DFT results

According to PBEsol, Sr4In2Zn6Sn3Ge5 in Fmm2 has a calculated energy gap of 0.00 eV.

According to HSE06+D3, SiCl3 in R-3 (-2.4% (0001) biaxial strain, out-of-plane dimension fixed) has a calculated energy gap of 6.38 eV.